DFT results

According to rev-vdW-DF2//r2SCAN+rVV10, an inhibitor layer of aniline (bound by aniline → aniline*) on a-Al2O3 surface covered with fluorine at 7.2 atoms/nm² (slab cell with a surface area of 1.11 nm²) (remark: r2SCAN+rVV10 missed its lab check on layers' densities and losses; one more molecule would fit; one patch of a glass that a learned potential made; the slab has a lower form) has a saturation coverage (until sites run out or further molecules gain over 0.5 eV less than the first) of 0.9 molecules per nm².

According to LDA, antipolar Pbca-HfO2 with 12.5% of the host cations replaced by ytterbium and 3.12% of the oxygen sites left vacant to compensate (fully relaxed Hf28Yb4O62 supercell, one special quasi-random structure) (remark: not checked against measurements) has a shortest edge of the pseudocubic cell of 4.988 Å, a middle edge of the pseudocubic cell of 5.052 Å and a longest edge of the pseudocubic cell of 5.187 Å.

At the RPBE level, three-coordinated Si defect (2 × Si, 1 × O neighbors) near the interface of Si(001) with SiO2 (1.2 Å into the Si from interface 1, total charge 0, reaction: Si• + HCl → Si-Cl + H) (remark: one path at one site in one model; the released atom ends up bonded, not free; an end point may not be fully relaxed; not checked against measurements) shows a reaction energy from separated reactants to separated products of 0.79 eV.

At the ωB97M-V//ωB97X-D3(BJ) level, gas-phase V(O)H3 fragmenting into V(O)H2 and atomic hydrogen (remark: not checked against measurements) shows a bond dissociation energy at 0 K of 2.03 eV.

At the PBEsol + non-self-consistent spin-orbit coupling on rescaled r2SCAN geometries level, a free-standing 0.84 nm diameter [100] nanowire of RhSi (P213) (20 atoms per repeat, as Rh10Si10) shows a density of states at the Fermi level of 0.451 states/(eV atom).

At the r2SCAN+rVV10 on r2SCAN geometries level, interstitial Al in amorphous CaMgSi2O6 (q = 0 e, averaged over the simulation cells) (remark: not checked against measurements; a learned potential made the glass; charge or spin leaves the guest in some cells; a lower path may be missing) shows a barrier to migrate 10 Å from its lowest site of 3.86 eV.

At the r2SCAN on r2SCAN+rVV10 geometries level, a free-standing (101) film of 5 cation layers cut from tetragonal (P42/nmc) Hf0.5Zr0.5O2 (indexed on a 3.6 × 3.6 × 5.2 Å cell, Hf and Zr in alternate planes, with 4 HF taken up on each face per 45 Å² cell) (remark: not checked against measurements) shows an energy of the crystal that it was cut from relative to the bulk monoclinic (P21/c) phase of 114.1 meV per cation.

According to optB88-vdW//r2SCAN+rVV10, the reaction pyridine → C5H4N* + H* (by C-H scission, on the surface's metal atoms) on TiN(100) (clean surface) (slab cell with a surface area of 1.16 nm²) (remark: not checked against measurements; its electronic state is in doubt) has a reaction energy (from the separated reactants to the adsorbed products) of -0.56 eV.

According to transition-state theory on r2SCAN+rVV10, Mo(CO)6 adsorbed on a full inhibitor layer of 1,2,4-triazole (bound by triazole + NH2* → C2H2N3* + NH3; 3.4 per nm²), less one molecule per cell, on amorphous Si3N4 with 4.3 NH2 and 4.3 NH per nm² (1.16 nm² cell) (remark: not checked against measurements; one patch of a glass that a learned potential made; the slab has a lower form; with estimated vibrations) has a Arrhenius activation energy of molecular desorption (250 °C) of 0.61 eV, a log10 of the prefactor of molecular desorption in s⁻¹ (250 °C) of 16.4, a log10 of the rate constant of molecular desorption in s⁻¹ (150 °C) of 9.2, a log10 of the rate constant of molecular desorption in s⁻¹ (250 °C) of 10.6 and a log10 of the rate constant of molecular desorption in s⁻¹ (350 °C) of 11.5.

At the ωB97M-V//r2SCAN+rVV10 level, tetraisopropoxohafnium adsorbed on native oxide of tungsten, modeled as amorphous WO3 with 4.1 OH per nm² (slab cell with a surface area of 1.46 nm²) (remark: not checked against measurements; one patch of a glass that a learned potential made) shows a molecular adsorption energy (negative if bound) of -2.44 eV.

According to ωB97X-D3(BJ), the gas-phase oxidative addition Rh(C2H4)Cp + CH4 → RhH(C2H4)(CH3)Cp has a C-H distance (broken bond, in the product) of 2.24 Å, a C-H Mayer bond order (broken bond, in the product) of 0.07, a Rh-C distance (new bond in the product) of 2.06 Å, a Rh-C Mayer bond order (new bond in the product) of 0.94, a Rh-H distance (new bond in the product) of 1.53 Å and a Rh-H Mayer bond order (new bond in the product) of 0.81.

According to LDA, ZrO2 (polar orthorhombic, No. 29) doped with Y and Ta on 6.25% and 6.25% of the cation sites respectively (epitaxial constraint: polar phase (001), biaxial strain 0%, orientation of lowest energy for this phase, 1 SQS, Zr28Y2Ta2O64) (remark: not checked against measurements) has a computed band gap (counting any defect levels) of 3.65 eV.

At the PBEsol ΔSCF on r2SCAN+rVV10 geometries level, a C atom (bonded to H, 2 C and Co; one of 5 alike) of intact adsorbed CoCp(CO)2 on pristine NiAl (110) facet (surface concentration Γ = 1.08 nm⁻²) (remark: its lab check passed, but had no case like this) shows a core-level C 1s binding energy (from the Fermi level, calibrated to one measured line) of 284.46 eV.

According to r2SCAN+rVV10, the reaction Si-O + HF → Si-F + H-O of one molecule with one Si-O bond in SiO2 glass (one representative site, d(Si–O) = 1.62 Å, ∠Si–O–Si = 128°, attacked Si bound to 4 O, leaving O to 2 Si) (remark: not checked against measurements; a learned potential made the glass) has an energy of the molecule beside the bond before it reacts (relative to the free gas and the empty glass) of -0.40 eV.

At the rev-vdW-DF2 level, the reaction H2O* + O* → 2 OH* on Ru(0001) precovered with 9.8 CO per nm² (lateral cell area: 1.02 nm²) (remark: this method missed its lab check on clean surfaces' barriers) shows an activation barrier from the separately adsorbed reactants of 0.64 eV, a reverse activation barrier from the separately adsorbed products of 0.51 eV and an energy of the transition state less that on the clean surface, both relative to the gas of 0.13 eV.

At the r2SCAN level, a Ga atom (bonded to 5 O; 2.33 Å from the defect) at an O vacancy (charge +2; the missing O was bonded to 2 Ga and 1 Zn; nearest metals Zn at 2.0 Å, Ga at 2.2 Å, Ga at 2.3 Å, Ga at 2.5 Å and Ga at 3.3 Å) in amorphous InGaZnO_x (In/Ga/Zn molar ratio 2/1/1) (remark: not checked against measurements; a learned potential made the glass; without the cell's charged background, about 0.2 eV higher per unit of positive charge; with the core hole its sign may differ) shows an initial-state Ga 1s binding-energy shift (relative to its element's mean in the defect-free film) of 0.10 eV and an initial-state Ga 1s binding-energy shift (relative to the same atom without the defect) of 0.55 eV.

According to HSE06 on r2SCAN geometries, an O atom (bonded to 2 In and 1 Ga at 1.82 to 2.19 Å) in amorphous InGaZnO_x (In/Ga/Zn molar ratio 1/1/4) (pristine, quenched model 1) (remark: such values missed their lab check; a learned potential made the glass) has a quadrupole coupling C_Q of ¹⁷O of 4.46 MHz.

At the HSE06 level, Ti on Si's site in Si2N2O (Cmc21) (charge -2, spin 1, about C1 symmetry, nucleus: Ti with 1 O at 1.91 Å and 3 N at 2.05 to 2.08 Å, part of the defect and with the most spin) (remark: not checked against measurements; this charge is never the stable one; the ground state is unsure) shows a quadrupole coupling eQVzz/h of ⁴⁷Ti of -10.5 MHz and a field-gradient asymmetry η of 0.72.

At the LAK + Boltzmann transport level, Al-terminated θ-CuAl2(110) under a thin melt-quenched SiO2 layer deposited with about 4 extra O atoms per nm² (layer of 43 atoms per nm², mean of 2 samples, cut with its top layer 1.35 Å above the next (Al) layer, termination variant 1, 163 Å² surface cell) (remark: the same calculation in r2SCAN missed its lab check on pure metals; a learned potential made the layer) shows a diffuseness 1 - p of electron scattering (share of drift momentum lost, 0 if specular) of 0.748, an added resistivity times thickness per surface of a thick film (averaged over current directions) of 10.05 μΩ cm nm, an added resistivity times thickness per surface of a thick film (current along [001]) of 9.12 μΩ cm nm and an added resistivity times thickness per surface of a thick film (current along [1-10]) of 10.99 μΩ cm nm.

At the rev-vdW-DF2 level, the reaction WH2(Cp)* → WH2* + (Cp)* on W(110) (remark: this method puts whole depositions too far uphill) shows a reaction energy (each species adsorbed separately) of 0.01 eV.

According to RPBE at r2SCAN's lattice, a defect pair of an interstitial iron atom and a substitutional boron atom in Si (charge 0, C3v symmetry, local vibrational mode: the highest of 2 found about its light atoms) (remark: further local modes may be missing) has a harmonic wavenumber (64-site cell, one k-point) of 639 cm-1.

At the PBEsol ΔSCF on r2SCAN+rVV10 geometries level, a surface Al atom (bonded to 3 N and F; 1.8 Å below the adsorbate-free surface's top heavy atom) beside reacted AlMe2Cl (split into C2H6Al (on Al and F) and Cl (on Al)) on AlN(0001) with a 3:4 ratio of adsorbed F to top-layer Al (surface concentration Γ = 1.00 nm⁻²) (remark: its lab check passed, but had no case like this; the slab has an unscreened polarization field; the slab's own field lowers the top's lines by roughly 0.55 eV against the substrate's; its calibration, in a metal, may not carry over; other products may be lower) shows a core-level Al 2p3/2 binding energy (from the vacuum level of the adsorbate-free surface, calibrated to one measured line) of 80.73 eV.

According to r2SCAN, Si on Y's site in YAG (Y3Al5O12) (Ia-3d) has a unpaired electrons (charge +1) of 0.0, a unpaired electrons (charge 0) of 1, a unpaired electrons (charge -1) of 0.0 and a local moment on the Si atom (charge 0, in its PAW sphere) of 0.36 μB.

According to RPBE, Co diffusion in fcc Cu (bulk) (remark: the same calculation in r2SCAN missed its lab check) has an energy of the substitutional Co above the most stable state of Co there of 0.00 eV and an energy of the pair of substitutional Co and a vacancy on Cu sites above the most stable state of Co there of 1.00 eV.

According to r2SCAN with HSE06 band edges, phosphorus substituting for germanium in zinc-blende Ge0.5Si0.5 (remark: a further charge may be stable; this method missed its lab check) has a highest stable charge of 1 e and a lowest stable charge of 0.00 e.

According to r2SCAN, an O vacancy near the interface of monoclinic ZrO2(001) on amorphous SiO2 (0.2 Å into the monoclinic ZrO2 from interface 1, total charge +1, reaction: H in the O vacancy → the vacancy + H on a nearby anion) (remark: one path at one site in one model; a route with other bond changes is lower; only H's modes are counted; not checked against measurements) has a zero-point correction to the forward barrier (with hydrogen) of -0.086 eV, a zero-point correction to the forward barrier (with deuterium) of -0.061 eV, a zero-point correction to the reverse barrier (with hydrogen) of -0.149 eV, a zero-point correction to the reverse barrier (with deuterium) of -0.106 eV, a zero-point correction to the reaction energy (with hydrogen) of 0.063 eV and a zero-point correction to the reaction energy (with deuterium) of 0.045 eV.

At the r2SCAN+rVV10//rev-vdW-DF2 level, Cl atom transfer from adsorbed AlCl3F to the Al-terminated Al3Ta(110) surface, leaving AlCl2F* (remark: the same calculation in rev-vdW-DF2 missed its lab check) shows an activation barrier from the adsorbed reactant of 0.03 eV.

According to HSE06 on r2SCAN geometries, a Ga atom (bonded to 4 O; 3.09 Å from the defect) at interstitial H (charge +1; as a hydroxyl; nearest metals Zn at 2.5 Å, Zn at 2.7 Å, Zn at 2.8 Å, Ga at 2.8 Å and Ga at 3.1 Å) in amorphous Ga-Zn mixed oxide with a molar Ga-to-Zn ratio of 1:2 (remark: such values missed their lab check; a learned potential made the glass; includes a lasting rearrangement of the glass) has a quadrupole coupling C_Q of ⁷¹Ga of -17.4 MHz.

According to B3LYP-D4/C-PCM, the aqueous oxidation of the Si-Si bond of Si(SiH3)(OH)2-SiH3 (a cluster model of silicon) by H2O2 with F⁻ (1 mol dm⁻³ preassociated etchant, 3 further water molecules treated explicitly, oxidation in more than one elementary step) (remark: this method missed its lab check) has a Gibbs energy rise at 25 °C (between the two points that set ωB97M-V's barrier) of 50.0 kJ/mol.

According to r2SCAN with semicore states, an O atom (bonded to 1 In, 1 Ga and 1 Zn at 1.81 to 2.06 Å) in amorphous InGaZnO_x (In/Ga/Zn molar ratio 1/1/2) (pristine, quenched model 1) (remark: such values missed their lab check; a learned potential made the glass; the sign means little, as η is near 1) has a quadrupole coupling C_Q of ¹⁷O of -4.79 MHz.

At the r2SCAN+rVV10 level, Pca21-phase HfO2 doped with 3.12% Al and 3.12% Gd (cation-site basis) and containing 1.56% compensating O vacancies (O-site basis) (σ = 0, one Hf30AlGdO63 SQS supercell, coherent polarization reversal with polar/spacer layer exchange) (remark: another path to the same state is lower; 4f levels left out) shows a volume per cation site (at the transition state) of 35.33 Å³ and a computed band gap (at the transition state) of 4.28 eV.

According to PBE0-D3(BJ)//ωB97X-D3(BJ), the gas-phase oxidative addition RhCp + HI → RhHCpI (remark: the same calculation in ωB97M-V missed its lab check on transition metals' reaction enthalpies) has a reaction enthalpy at 298 K of -227.6 kJ/mol.